[optPBE-vdW] Cu2ZnGeTe4 in I-4, P substituting for Cu (site 2 of 2), 25% P: calculated gap between the highest occupied and lowest unoccupied levels = 0.000 eV
[DFT (r2SCAN)] wolframite InTaO4 in P2/c, Pt substituting for Ta, 1 in 4: ΔE_sub = 10.2 eV
[r2SCAN+SOC] In5Bi in R32: average DOS within approximately ±0.2 eV of the Fermi level = 0.448 states/eV per atom
[SOGGA] RuBiPb in Fdd2: volume per atom = 23 Å^3/atom
[DFT-PBEsol] CuIrS2 (100) in P2/m, 5.9 Å film: E_vac − E_VBM = 4.3 eV
[DFT (r2SCAN)] In8P4As3Sb in P3m1: cell parameter a = 4.274 angstrom, lattice constant c = 28.20 angstrom
[vdW-DF-C09] Cs3RbOBr2 in Immm (remark: doubtful: it includes the strain energy of another functional's geometry): formation energy referenced to the I4/mmm phases of Rb4OBr2 and Cs4OBr2 = -12.40 meV per atom
[hybrid DFT (HSE06)] Pb2CN2Br2 in C2/m: calculated bandgap = 3.1 eV
[PET-OMat-S (machine-learned potential)] CoPt2Cu (11-20) in R3m, 6.7 Å film: specific surface energy = 2.1 J/m2
[DFT (r2SCAN)] CaZr5N6 (010) in C2/m, 9.7 Å film: specific surface energy = 3.2 J/m2
[PBEsol+D3(BJ)] CuBiO3, (001) film, about 13 Å thick (on the ordered crystal's own axes), with Sb for the outermost Bi: E_vac − E_CBM = 5.7 eV
[DFT (r2SCAN)] W7Mo5 in Cmmm, neutral tungsten-on-molybdenum antisite defect (WMo) (site 3 of 3), 24-atom cell: average nearest-neighbor outward relaxation at the defect site = 0.002 angstrom, maximum displacement of a host atom from its unrelaxed position = 0.003 angstrom
[WC] Pt5Cu (010) in Cmmm, 17.4 Å film (remark: doubtful: it includes the strain energy of another functional's geometry): specific surface energy = 2.1 J/m2
[hybrid DFT (HSE06)] Co6NiCu3 in P3m1, Pd substituting for Cu (site 1 of 3), 16.7% Pd: average DOS within approximately ±0.4 eV of the Fermi level = 0.315 states/eV per atom, DOS spin polarization near EF = -25.72 %, net magnetic moment of the simulation cell (spin only) = 25.95 μ_B, maximum local spin moment = 2.190 μ_B
[DFT (r2SCAN)] VCrFeGa in F-43m, Li substituting for Ga, 1 in 8 (remark: doubtful): average DOS within approximately ±0.4 eV of the Fermi level = 0.697 states/eV per atom, DOS spin polarization near EF = -4.55 %, net magnetic moment of the simulation cell (spin only) = 25.09 μ_B, maximum local spin moment = 2.612 μ_B
[hybrid DFT (HSE06)] LiBaOH in P4/nmm, magnesium substitutional on lithium (MgLi), 1 in 8: calculated maximum gap around the Fermi energy = 3.349 eV, calculated gap between the highest occupied and lowest unoccupied levels = 0.000 eV
[PET-MAD-S 1.6 (machine-learned potential)] Y3Sc3AsS5 in Cm: Hill shear modulus = 49.81 GPa, E_VRH = 126.1 GPa, frequency of the highest optical mode at Γ in the computed cell = 306.5 cm⁻¹, formation energy referenced to the C2/m phases of Sc6AsS5 and Y6AsS5 = 19.55 meV per atom, Poisson's ratio from the Hill-averaged bulk and shear moduli = 0.266, polycrystalline longitudinal elastic wave velocity vl = 5.950 km/s
[r2SCAN+rVV10] SrCuCo2F8 (010) in Cmmm, 10.8 Å film: maximum local spin moment = 2.755 μ_B
[r2SCAN+rVV10] Ni4Au3 (101) in I4/mmm, 8.2 Å film: calculated bandgap = 0.0 eV
[BLYP] Sc2TiRh5B2 in P4/mbm, selenium substitutional on boron (SeB), 1 in 8: average DOS within approximately ±0.4 eV of the Fermi level = 0.383 states/eV per atom
[hybrid DFT (HSE06)] Ti6Bi2P (10-10) in P-62m, 18.8 Å film (remark: doubtful: it includes the strain energy of another functional's geometry): specific surface energy = 1.2 J/m2
[PET-OMAD-S (machine-learned potential)] HfTi2MoC2N2 in C2: volume per atom = 10 Å^3/atom
[DFT (r2SCAN)] Sc4Rh2NiGa in R-3m, yttrium substitutional on scandium (YSc) (next to 1 Ga, 3 Ni, 4 Rh and 6 Sc), 1 in 16: cell parameter a = 4.589 angstrom, lattice constant c = 22.58 angstrom, avg. dopant–NN distance (14 neighbors) = 3.040 angstrom, relative variation of the volume per atom = 1.298 %
[hybrid DFT (HSE06)] In2Al5As6Sb in Cm, neutral aluminum-on-arsenic antisite defect (AlAs) (site 1 of 6), 42-atom cell (remark: doubtful: the moment doesn't fit the electron count, so bands are partly filled on this k-mesh): calculated maximum gap around the Fermi energy = 0.244 eV, calculated gap between the highest occupied and lowest unoccupied levels = 0.000 eV, net magnetic moment of the simulation cell (spin only) = 1 μ_B, maximum local spin moment = 0.244 μ_B